Simulation summary

HSE06 run on O vacancy with added H and F near the interface of orthorhombic Hf0.5Zr0.5O2(100) on amorphous SiO2, in orthorhombic Hf₀.₅Zr₀.₅O₂, 0.7 Å from interface 1 (remark: one site in one model; this method missed its lab check) finished: isotropic Zr-91 hyperfine coupling of the atom with the most spin (charge state +1) = 54.9 MHz
HSE06 run on vacant O site near the boundary between non-crystalline ZrO₂ and non-crystalline SiO₂, a-ZrO₂ side, 1.3 Å from interface 2, site with 3 Zr nearest neighbors (remark: one site in one model; this method missed its lab check) finished: isotropic Zr-91 hyperfine coupling of the atom with the most spin (charge state +1) = -24.9 MHz